First-principles data

According to r²SCAN+rVV10, a single N adatom on Pt(100) has a distance to the nearest Pt atom (at its lowest site) of 1.90 Å, a height above the clean surface's outermost atom (at its lowest site) of 0.99 Å, a Bader charge (at its lowest site) of -0.64 e and a magnitude of its Hirshfeld spin moment (at its lowest site) of 0.00 μB.